First-principles data

formula	system	method	remark	result
Si-H bond breaking by aqueous HF2⁻ etchant on silicon (SiH(SiH3)2-H cluster model)	no further explicit waters, etchant at 1 mol/L, associative path	LC-ωPBE-D3(BJ)/SMD//B3LYP-D4	this method missed its lab check; with so few waters the separated reactants lie too high, so the etchant seems too reactive	maximum Gibbs energy rise from the reactants or any minimum to a later transition state at 25 °C 91.0 kJ mol⁻¹; log10(k_Eyring/s⁻¹) per bond at 25 °C with 1 mol/L etchant -3.1
phosphorus interstitial in the subsurface region of Ru(0001)	1.7 P nm⁻², minimum-energy site for 2.15 Å ≤ depth ≤ 4.3 Å	rev-vdW-DF2	-	h_P above the clean-surface top atomic plane -2.94 Å; d_min(P–Ru) 2.08 Å; q_Bader(P) 0.21 e
SiHBr adsorbate on the Si termination of hexagonal MoSi2(10-11)	-	r2SCAN+rVV10//rev-vdW-DF2	the same calculation in rev-vdW-DF2 missed its lab check	formation energy relative to SiH4(g), HBr(g) and H2(g) -1.81 eV
gas-phase DEA reaction Si2HCl5 + e⁻ → Si(SiCl3)Cl2⁻ + H	parent molecule: pentachlorodisilane	PBE0-D3(BJ)//ωB97X-D3(BJ)	not checked against measurements	thermodynamic threshold energy at 0 K 0.52 eV